Computed values

The reaction MgCl2(en)* + 2 H* (on O) → Mg vacancy holding 2 H + MgCl2(en)(g) (en = ethylenediamine) at a top Mg atom (originally bonded to 5 O) on clean MgO(100) surface (A = 1.41 nm² per surface cell) was studied in r2SCAN+rVV10 (remark: not checked against measurements; a state may be metastable), where its desorption energy of the etch product equals 2.71 eV.
The reaction Zr(tfac)2* + 2 F* → Zr vacancy + ZrF2(tfac)2(g) (tfac = trifluoroacetylacetonate) at a top Zr atom (originally bonded to 6 F) on (100) crystal plane of beta-phase ZrF4, as a surface (A = 1.54 nm² per surface cell) was studied in ωB97M-V//r2SCAN+rVV10 (remark: not checked against measurements; a state may be metastable; crowded by its periodic images), where its desorption energy of the etch product equals 4.11 eV.
The reaction Al(hfac)* + 2 F* → Al vacancy + AlF2(hfac)(g) at a top Al atom (originally bonded to 6 F) on alpha-AlF3 (01-12), 6-fold coordinated site (A = 1.92 nm² per surface cell) was studied in rev-vdW-DF2//r2SCAN+rVV10 (remark: not checked against measurements), where its desorption energy of the etch product equals 4.87 eV.
Within RPBE//r2SCAN+rVV10, the reaction Mg(tfac)2* → Mg vacancy + Mg(tfac)2(g) (tfac = trifluoroacetylacetonate) at a top Mg atom (originally bonded to 5 F) on MgF2(110) slab (A = 1.58 nm² per surface cell) (remark: not checked against measurements; a state may be metastable) is found to have a desorption energy of the etch product of 0.59 eV.
The reaction La(acnac)2* + F* → La vacancy + LaF(acnac)2(g) (acnac = 4-iminopent-2-en-2-olate) at a top La atom (originally bonded to 9 F) on LaF3(0001) (1.33 nm² cell) was studied in r2SCAN+rVV10 (remark: not checked against measurements; a state may be metastable), where its desorption energy of the etch product equals 5.73 eV.
Within rev-vdW-DF2//r2SCAN+rVV10, the reaction Ga(dmae)2* + F* → Ga vacancy + GaF(dmae)2(g) (dmae = 2-dimethylaminoethoxide) at a top Ga atom (originally bonded to 5 F) on GaF3(01-12) surface at its five-coordinated site (A = 2.01 nm² per surface cell) (remark: not checked against measurements; a state may be metastable) is found to have a desorption energy of the etch product of 4.77 eV.
Within rev-vdW-DF2//r2SCAN+rVV10, the reaction Zn(CH3COO)* + F* → Zn vacancy + ZnF(CH3COO)(g) at a top Zn atom (originally bonded to 5 F) on ZnF2(110) slab (A = 1.65 nm² per surface cell) (remark: not checked against measurements) is found to have a desorption energy of the etch product of 3.57 eV.
Within r2SCAN+rVV10, the reaction Zn(acnac)2* → Zn vacancy + Zn(acnac)2(g) (acnac = 4-iminopent-2-en-2-olate) at a top Zn atom (originally bonded to 4 F and 1 O) on fluorine-passivated wurtzite ZnO(10-10) with 11.9 fluorine atoms per nm² (A = 1.34 nm² per surface cell) (remark: not checked against measurements; the surface is metastable, as it has a lower form) is found to have a desorption energy of the etch product of 3.00 eV.
The reaction CuH* → Cu vacancy + CuH(g) at a top Cu atom (originally bonded to 3 Cl) on CuCl(110) slab (A = 1.60 nm² per surface cell) was studied in RPBE//r2SCAN+rVV10 (remark: not checked against measurements; the whole slab distorted, so it may not be the real surface), where its desorption energy of the etch product equals 2.23 eV.
Within rev-vdW-DF2//r2SCAN+rVV10, the reaction Li(dmae)* → Li vacancy + Li(dmae)(g) (dmae = 2-dimethylaminoethoxide) at a top Li atom (originally bonded to 5 F) on LiF(100) (1.18 nm² cell) (remark: not checked against measurements) is found to have a desorption energy of the etch product of 3.41 eV.
Within HSE06-D3(BJ)//r2SCAN+rVV10, the reaction Sc(acnac)3* → Sc vacancy + Sc(acnac)3(g) (acnac = 4-iminopent-2-en-2-olate) at a top Sc atom (originally bonded to 5 F) on ScF3(100) surface at its five-coordinated site (A = 1.62 nm² per surface cell) (remark: not checked against measurements; a state may be metastable; crowded by its periodic images; includes a rearrangement of the surface; the vacancy's form may be peculiar to r2SCAN+rVV10) is found to have a desorption energy of the etch product of 4.18 eV.
Within RPBE//r2SCAN+rVV10, the reaction La(NH2)* + 2 Cl* → La vacancy + LaCl2(NH2)(g) at a top La atom (originally bonded to 8 Cl) on LaCl3(10-10) slab (A = 1.96 nm² per surface cell) (remark: not checked against measurements) is found to have a desorption energy of the etch product of 2.35 eV.
Within rev-vdW-DF2//r2SCAN+rVV10, the reaction Hf(NMe2)4* → Hf vacancy + Hf(NMe2)4(g) at a top Hf atom (originally bonded to 6 F; already out on the surface, 6.3 Å from its lattice site) on fluorinated (-111)-oriented slab of monoclinic HfO2 with 18.3 × 10¹⁴ fluorine atoms per cm² (rebuilt surface, 1.31 nm² simulation cell) (remark: not checked against measurements; includes a rearrangement of the surface; the surface has many rebuilt forms, and lower ones may exist; the surface is metastable, as it has a lower form) is found to have a desorption energy of the etch product of 2.57 eV.
Within r2SCAN+rVV10, the reaction Hf(CO)* + 4 F* → HfF4(CO)(g) at the added Hf atom (originally bonded to 6 F) on HfF4(100) with an extra HfF4 formula unit (A = 1.52 nm² per surface cell) (remark: not checked against measurements) is found to have a desorption energy of the etch product of 2.31 eV.
The reaction Cu(PMe3)2* + I* → Cu vacancy + CuI(PMe3)2(g) at a top Cu atom (originally bonded to 3 I) on CuI(110) (1.52 nm² cell) was studied in ωB97M-V//r2SCAN+rVV10 (remark: not checked against measurements; includes a rearrangement of the surface; the vacancy's form may be peculiar to r2SCAN+rVV10), where its desorption energy of the etch product equals 3.08 eV.
The reaction Ge(HCOO)4* + 4 H* (on O) → Ge vacancy holding 4 H + Ge(HCOO)4(g) at a top Ge atom (originally bonded to 5 O) on (110) face of rutile GeO2 without adsorbates (A = 1.43 nm² per surface cell) was studied in rev-vdW-DF2//r2SCAN+rVV10 (remark: not checked against measurements; a state may be metastable; sensitive to the slab's thickness), where its desorption energy of the etch product equals 2.15 eV.
The reaction Y(acac)2* + F* → YF(acac)2(g) at the added Y atom (originally bonded to 6 F) on YF3(010) with an extra YF3 formula unit (A = 1.66 nm² per surface cell) was studied in RPBE//r2SCAN+rVV10 (remark: not checked against measurements), where its desorption energy of the etch product equals -0.25 eV.
The reaction Zr(OiPr)* + 3 F* → Zr vacancy + ZrF3(OiPr)(g) at a top Zr atom (originally bonded to 6 F) on (100) crystal plane of beta-phase ZrF4, as a surface (A = 1.54 nm² per surface cell) was studied in HSE06-D3(BJ)//r2SCAN+rVV10 (remark: not checked against measurements), where its desorption energy of the etch product equals 3.64 eV.
Within RPBE//r2SCAN+rVV10, the reaction Al(NH2)2* + F* → Al vacancy + AlF(NH2)2(g) at a top Al atom (originally bonded to 3 F and 3 O) on fluorinated α-Al2O3(0001), with 10.2 F per nm² (in a rebuilt form of the surface, 1.37 nm² cell) (remark: not checked against measurements; the surface has many rebuilt forms, and lower ones may exist) is found to have a desorption energy of the etch product of 4.18 eV.
Within HSE06-D3(BJ)//r2SCAN+rVV10, the reaction In(OH)3* → In vacancy + In(OH)3(g) at a top In atom (originally bonded to 6 F) on InF3(01-12) (1.17 nm² cell) (remark: not checked against measurements) is found to have a desorption energy of the etch product of 5.42 eV.
Within ωB97M-V//r2SCAN+rVV10, the reaction Ca(OCH3)* + F* → Ca vacancy + CaF(OCH3)(g) at a top Ca atom (originally bonded to 7 F) on CaF2(111) slab (A = 1.52 nm² per surface cell) (remark: not checked against measurements) is found to have a desorption energy of the etch product of 6.51 eV.
Within RPBE//r2SCAN+rVV10, the reaction Cr(NMe2)2* + F* → Cr vacancy + CrF(NMe2)2(g) at a top Cr atom (originally bonded to 5 F) on CrF3(01-12) surface at its five-coordinated site (A = 1.27 nm² per surface cell) (remark: not checked against measurements; a state may be metastable; another spin state is close in energy; includes a rearrangement of the surface) is found to have a desorption energy of the etch product of 2.48 eV.
Within rev-vdW-DF2//r2SCAN+rVV10, the reaction Mg(tfac)2* → Mg vacancy + Mg(tfac)2(g) (tfac = trifluoroacetylacetonate) at a top Mg atom (originally bonded to 5 Cl) on MgCl2(10-14) slab (A = 1.56 nm² per surface cell) (remark: not checked against measurements) is found to have a desorption energy of the etch product of 2.09 eV.
The reaction In(dmae)2* + F* → In vacancy + InF(dmae)2(g) (dmae = 2-dimethylaminoethoxide) at a top In atom (originally bonded to 3 O and 3 F) on F-terminated bixbyite In2O3(111) (3.4 F nm⁻²) (A = 1.78 nm² per surface cell) was studied in RPBE//r2SCAN+rVV10 (remark: not checked against measurements; a state may be metastable; crowded by its periodic images), where its desorption energy of the etch product equals 1.71 eV.